Computed values

Crystal  Symmetry  Method  Remark  Crystal density [g/cm3]  experiment
monoclinic Mg2MnNbN4  No. 10  DFT (r2SCAN)  -  5.20  -
orthorhombic Ca2LaMg2  No. 63  DFT (r2SCAN)  -  2.64  -
tetragonal Cr8Ir  No. 139  DFT (r2SCAN)  -  8.51  -
Sr2CaAlSi2  Ibam  DFT (r2SCAN)  -  2.90  -
MgZn2Fe3O8  R-3m  r2SCAN+U  -  5.04  -
GeB2S4  Cccm  DFT (r2SCAN)  -  3.10  -
AgCuIrO4  Imma  DFT (r2SCAN)  -  8.28  -
triclinic C12H14I6N2  No. 2  r2SCAN+rVV10  -  3.06  -
rhombohedral Zr3Rh4Zn  No. 166  DFT (r2SCAN)  elastically unstable  9.34  -
tetragonal HgBi2  No. 139  r2SCAN+rVV10  -  11  -
orthorhombic Sr3Hf2O7  No. 68  DFT (r2SCAN)  -  6.96  -
tetragonal Sr2Pd3Bi4  No. 139  r2SCAN+rVV10  -  9.30  -
tetragonal ScZr2Al2  No. 127  DFT (r2SCAN)  -  4.49  -
tetragonal Sr2Ir3AuSb4  No. 115  DFT (r2SCAN)  -  10.4  -
NH4CdCl3  Pnma  r2SCAN+rVV10  -  3.01  density 2.93 g/cm³ (orthorhombic, 298 K)
Mn(BF4)2  Pnma  r2SCAN+U  -  3.01  -